Computed values

With r2SCAN+rVV10//rev-vdW-DF2, we obtain for the reaction cyclo[C(CH2CH3)CH2CHCHCHCH]* → PhEt* + H* on Mo(110) (PhEt: ethylbenzene) (remark: the same calculation in rev-vdW-DF2 missed its lab check) an activation energy (Ea) relative to the adsorbed reactant state of 0.07 eV.

With optB88-vdW//rev-vdW-DF2, we obtain for the reaction Ru(CH3C(O)CHC(CH2)O)* → Ru* + CH3C(O)CHC(CH2)O* on Ru(10-11) (remark: the same calculation in rev-vdW-DF2 missed its lab check) an activation energy (Ea) relative to the adsorbed reactant state of 0.74 eV.